r2SCAN+rVV10 run on wolframite InTaO4 (P2/c), (11-1) surface finished: surface energy = 1.29 J/m²
DFT (PBEsol) run on trinickel carbide(11-23) surface (R-3c, rhombohedral), without spin polarization finished: surface energy = 2.20 J/m²